formula, symmetry, system, method, remark, result
orthorhombic Ba-Au-Ga compound Ba5Au2Ga, Fmmm, "Li_Au, 1 of 8 replaced", PBEsol, -, density of states within about 0.4 eV of the Fermi level 1.050 states/eV per atom
tetragonal Y-Zr-Bi compound YZrBi, I4/mmm, -, r²SCAN, -, density of states within about 0.4 eV of the Fermi level 0.926 states/eV per atom
Sc4CNO2, I4/mmm, -, LDA, -, density of states within about 0.4 eV of the Fermi level 0.198 states/eV per atom
rhombohedral Pb4SO7, R3, -, r²SCAN, "doubtful: the average over energy may be far from the value at the Fermi level itself, and can even change the other way", density of states within about 0.4 eV of the Fermi level 0.438 states/eV per atom
monoclinic TiHf2TaSe8 (titanium hafnium tantalum selenide), C2/m, "Te_Se (next to 1 Hf and 2 Ta), 1 of 24 replaced", r2SCAN+D3(BJ), -, density of states within about 0.4 eV of the Fermi level 0.351 states/eV per atom
triclinic Hf-In compound Hf5In2, P-1, "Pb_In, 1 of 8 replaced", HSE06, -, density of states within about 0.4 eV of the Fermi level 0.668 states/eV per atom
tetragonal Ce-Cd compound CeCd3, I4/mmm, -, r²SCAN, -, density of states within about 0.4 eV of the Fermi level 0.648 states/eV per atom; spin polarisation near the Fermi level 44.62 %; largest spin moment on one atom 0.985 μB
rhombohedral Ca3BiO6 (calcium bismuth oxide), R-3, "V_Bi (q = 0) (site 2 of 2), 40-atom host supercell", r²SCAN, -, density of states within about 0.4 eV of the Fermi level 0.183 states/eV per atom
hexagonal MnRh6SiAs3, P-6m2, "V_Rh (q = 0) (4-fold site), 33-atom host supercell", HSE06, -, density of states within about 0.4 eV of the Fermi level 0.321 states/eV per atom; spin polarisation near the Fermi level -1.78 %; net spin moment of the cell 14.05 μB; largest spin moment on one atom 4.627 μB
Hf6GaBi2, P-62m, "neutral Bi vacancy, 27-atom cell", HSE06, -, density of states within about 0.4 eV of the Fermi level 0.460 states/eV per atom
hexagonal Y4ZnN3 (yttrium zinc nitride), P63/mmc, "V_Y (q = 0) (6-fold site), 48-atom host supercell", r2SCAN+D3(BJ), -, density of states within about 0.4 eV of the Fermi level 0.381 states/eV per atom
orthorhombic Ca-Au-Bi compound CaAuBi, Cmc21, "Pb_Au, 1 of 8 replaced", optPBE-vdW, -, density of states within about 0.4 eV of the Fermi level 0.330 states/eV per atom